DFT results

Calculations on LiIr3 (0 3 1) (space group Imm2, No. 44) with r²SCAN yield a surface energy σ of 2.5 J m⁻².
With r²SCAN, we obtain for Na2OsO5 (space group P21/c) a calculated band gap of 1.8 eV.
With r²SCAN, we obtain for Ti3ZnN (space group Cmcm, No. 63) a net magnetic moment μ of 0.0 μB/atom.
Calculations on YNi4In6 (1 0 0) (space group I-42m, No. 121) (no spin) with r²SCAN yield a workfunction of 4.2 eV.
With r²SCAN, we obtain for O in an interstitial position in GaZr4N3 (space group P63/mmc, No. 194) an O–host binding energy for a single guest atom of 3.23 eV, a relaxation volume Ω_rel of an interstitial oxygen atom of 3.1 Å^3 and a net spin moment change of the simulation cell after inserting one oxygen atom of 0.00 μ_B.
With r²SCAN, we obtain for SmAuPb (space group P63/mmc, No. 194) an E_form of -0.7 eV per atom.
With r²SCAN, we obtain for the (11-1) surface of Mg7Pd2Ga2 (space group C2/m) a workfunction of 3.8 eV.
Calculations on Ca3ZrSi2O9 (space group P21/c, No. 14) with r²SCAN yield a bulk modulus K of 114 GPa.